Computed values

Zr6Sb2As in Amm2; r2SCAN meta-GGA; average net Bader charge per Zr atom 0.95 e; average net Bader charge per Sb atom -1.84 e; average net Bader charge per As atom -2.02 e
TaMnS4 in P2/m; HSE06 hybrid DFT; computed band gap 0.00 eV